Computed values

We ran GW (G₀W₀@HSE06) on SrPb2Te3 in Immm, orthorhombic and found that its theoretical smallest valence-to-conduction band gap at the same k-point is 1.896 eV.
We ran DFT (PBEsol) on ordered Sn0.5Si0.5O2 in P312, trigonal (under biaxial strain of +3% in the (0001) plane, other dimensions fixed) and found that its average electron effective mass is 0.63 m₀.
We ran DD-RSH-CAM on PbH3BrClF in Pnma (at 4 GPa) and found that its theoretical smallest valence-to-conduction band gap at the same k-point is 4.567 eV.
When ilmenite-type manganese metagermanate (biaxially strained by -1% in the (0001) plane) is calculated with r2SCAN meta-GGA, the net spin moment is 0.0 μB/atom.
We ran mTASK on ordered Sr2AlGeAs0.5P0.5 in Pm, monoclinic and found that its optical absorption threshold at 10 per micron is 1.627 eV, its optical reflectance for 589 nm light is 25.05 %, its refractive index at a wavelength of 589 nm is 2.745, its refractive index at a wavelength of 193 nm is 1.726 and its extinction coefficient k at 193 nm is 1.829.
When RuRh8 in I4/mmm, tetragonal (biaxially strained by -2% in the (001) plane) is calculated with r2SCAN meta-GGA, the mean atomic volume is 13 Å³ per atom.
When Al2B3As3Sb2 in Imm2, orthorhombic (+1% [010] uniaxial strain) is calculated with r2SCAN meta-GGA, the theoretical electronic band gap is 0.0 eV.
We ran r2SCAN meta-GGA on FeNi4PdSb in P4/mmm, tetragonal and found that its ρ_calc is 9.023 g cm⁻³, its average nearest-neighbor distance is 2.551 Å, its unit cell dimension a is 3.664 Å, its lattice parameter c is 7.114 Å and its average of the 10 shortest interatomic distances from the Ni site is 2.569 Å.
We ran PET-OMat-S (machine-learned potential) on TiTa4Mn5 in P4/mmm, tetragonal and found that its lowest Γ-point phonon frequency excluding acoustic modes (imaginary reported as negative) is 48.63 1/cm.
When Zr6CrSb2 in P-62m, hexagonal (-1.5% [1-100] uniaxial strain) is calculated with DFT (PBEsol), the electronic density of states near the Fermi level (within about 0.2 eV) is 0.882 states/eV per atom, the ΔE vs. the undeformed cell is 1.678 meV per atom and the σ_uniaxial (tensile > 0) is -1.758 GPa.
We ran TASK on potassium tetrathioarsenate in I-42m, tetragonal and found that its theoretical smallest valence-to-conduction band gap at the same k-point is 3.260 eV.
We ran rev-vdW-DF2 on sulfur(VI) oxide in P21/c, monoclinic (under biaxial strain of +3% in the (001) plane, other dimensions fixed) and found that its optical absorption threshold at 10 per micron is 5.873 eV, its optical reflectance for 589 nm light is 7.528 %, its refractive index at a wavelength of 589 nm is 1.756, its extinction coefficient k at 589 nm is 0.000, its refractive index at a wavelength of 193 nm is 2.418 and its extinction coefficient k at 193 nm is 0.398.
We ran HSE06 hybrid DFT on K3NbO2SeS in Cmc21 and found that its theoretical electronic band gap is 3.9 eV.
We ran r2SCAN meta-GGA on V6O in P-31m, trigonal and found that its electronic density of states near the Fermi level (within about 0.2 eV) is 1.349 states/eV per atom.
We ran r2SCAN meta-GGA on ScPd6Sb in P4/mmm, tetragonal (biaxially strained by -1.2% in the (100) plane) and found that its electronic density of states near the Fermi level (within about 0.2 eV) is 0.324 states/eV per atom, its ΔE vs. the undeformed cell is 4.043 meV per atom and its direction-averaged in-plane stress σ_ip (positive for tension) is -3.366 GPa.
We ran r2SCAN meta-GGA on TaTiAl10 in R-3 and found that its mean atomic volume is 16 Å³ per atom.